Calculated properties

Task: estimate the HSE06 result for stannite Cu₂CdSiTe₄.
Answer: calculated min. direct gap 1.313 eV and orientationally averaged effective hole mass (harmonic average) 0.226 mₑ

Q: What does PBEsol give for KHSe in Cc?
A: The average distance from the K site to its 12 nearest neighbors is 3.747 Å.

Q: What does LDA+U give for Cs₂NiF₅ in P4/mmm, tetragonal?
A: The net spin moment is 0.00 μ_B/atom.

Task: estimate the PET-MAD-S 1.6 (machine-learned potential) result for CaAgBi2 in P4/nmm.
Answer: volume per atom 27.1 Å^3/atom

Task: estimate the r²SCAN+D3(BJ) result for C14H14B2N2O12Pt in P-1 (remark: without LO-TO splitting).
Answer: highest optical phonon frequency at Γ 3597 cm⁻¹

Task: estimate the HSE06+D3 result for C₂₀H₈S₂ in P2₁/c, monoclinic.
Answer: calculated min. direct gap 2.678 eV

Q: What does r2SCAN give for Ti₅FeZn₄ in P4/mmm, tetragonal (remark: doubtful; without LO-TO splitting)?
A: The highest optical phonon frequency at Γ is 291 cm⁻¹.

Q: What does GW (G0W0@PBE) give for B4 magnesium selenide (-2.25% [11̄00] uniaxial strain, lateral dimensions fixed)?
A: The calculated E_g is 4.29 eV.
As measured, unstrained MgSe (zinc blende, F-43m) has a band gap of 4.05 eV (300 K).

Task: estimate the HSE12s result for C₇H₆N₄Te₃ in P1̄, triclinic.
Answer: calculated min. direct gap 1.865 eV

Task: estimate the HSE12s result for Sr2Ca4SeTe5 in C2/m (-2% uniaxial strain along [010]).
Answer: calculated E_g 2.30 eV

Q: What does rVV10 give for C₅H₅I₃GaN in P2₁/c, monoclinic?
A: The volume per atom is 18.8 Å^3/atom.

Task: estimate the DSH result for Mg₂SnSiN₄ in I4̄, tetragonal ((001)-plane biaxial strain: -4.5%, cell clamped out of plane).
Answer: calculated min. direct gap 4.978 eV

Task: estimate the r2SCAN result for BeAg₂SiS₄ in C2, monoclinic (C2-type ordering).
Answer: energy relative to the ordered I4̄ structure 97.03 meV/atom

Task: estimate the N12-SX result for Ag₄AlGa₃Te₈ in C2, monoclinic.
Answer: calculated E_g 1.30 eV

Q: What does PBEsol give for Hf₂RePt in P4/mmm, tetragonal?
A: The N(E) within ~0.2 eV of E_F is 0.491 states/eV per atom, the Fermi-surface average of v_F is 5.014 10⁵ m/s, the Voigt-Reuss-Hill Poisson ratio ν_VRH is 0.326, the speed of sound (longitudinal, polycrystalline) is 4.271 km/s, the polycrystalline transverse sound velocity is 2.172 km/s and the Debye temperature from elastic constants is 279.9 K.

Task: estimate the PBEsol result for K₂CuAuF₆ in I4/mmm, tetragonal.
Answer: formation energy from the elements -1.87 eV atom⁻¹

Task: estimate the HSE06 result for Ag₄AlGaB₂S₈ in C2, monoclinic.
Answer: calculated min. direct gap 3.149 eV

Q: What does PBEsol give for Cd₂LaNi in Cmcm, orthorhombic (uniaxial strain ∥ [010]: -0.75%)?
A: The volume per atom is 20.8 Å^3/atom.

Task: estimate the r2SCAN result for LiLuH₄ in I4₁/a, tetragonal.
Answer: calculated E_g 3.10 eV

Task: estimate the PBEsol result for Zr₆NiGa₂ in P6̄2m, hexagonal.
Answer: volume per atom 19.3 Å^3/atom

Q: What does vdW-DF-cx give for skippenite (Bi2Se2Te) in R-3m (+1.5% biaxial strain in the (11-20) plane)?
A: The orientationally averaged effective hole mass (harmonic average) is 0.790 mₑ.

Q: What does r2SCAN give for BaSrAu₄Sn₄ in P4mm, tetragonal?
A: The calculated E_g is 0.00 eV.

Q: What does PBEsol give for Ti₆NbWFe₄ in I4/mmm, tetragonal?
A: The formation energy from the elements is -0.27 eV atom⁻¹.

Q: What does PBEsol+SOC give for MnZn in P4/mmm, tetragonal (magnetic configuration: parallel)?
A: The calculated E_g is 0.00 eV.

Task: estimate the optB86b-vdW result for AgAuCu₂In₈ in I4/mmm, tetragonal.
Answer: calculated E_g 0.00 eV

Q: What does CHGNet 0.3.0+D3(BJ) (machine-learned potential) give for calcium iodide in Pnma, orthorhombic?
A: The volume per atom is 40.2 Å^3/atom.

Q: What does GW (G0W0@HSE06) give for BClBrI in P2₁/m, monoclinic ((010)-plane biaxial strain: -1%)?
A: The calculated min. direct gap is 6.714 eV.

Task: estimate the HSEsol result for CsRb₃Pd₂H₈ in P4̄, tetragonal.
Answer: calculated E_g 4.23 eV

Q: What does WC give for Ta₂Co₃NiSi₄ in C222, orthorhombic (remark: doubtful: it includes the strain energy of another functional's geometry)?
A: The formation energy from the elements is -0.53 eV atom⁻¹.

Task: estimate the AM05 result for indium arsenide in P6̄m2, hexagonal (remark: doubtful).
Answer: Fermi-surface average of v_F 9.907 10⁵ m/s

Q: What does HSE06 give for Hf₂ZrTiO₈ in C2/m, monoclinic ((001)-plane biaxial strain: +1.5%, cell clamped out of plane)?
A: The calculated min. direct gap is 4.051 eV, the orientationally averaged effective hole mass (harmonic average) is 2.083 mₑ, the energy relative to the unstrained structure is 8.401 meV/atom and the average of the two in-plane principal stresses (tension taken as positive) is 7.828 GPa.

Task: estimate the optB88-vdW result for Pb₄GeS₂Se₃ in R3̄m, rhombohedral.
Answer: calculated min. direct gap 0.459 eV